{"compound": "MgMnPd intermetallic", "space_group": "P4/mmm", "method": "DFT (r2SCAN)", "formation energy per atom [eV/atom]": -0.43}
{"compound": "AcPtPb intermetallic", "space_group": "P6̄m2", "method": "r2SCAN+rVV10", "formation energy per atom [eV/atom]": -0.89}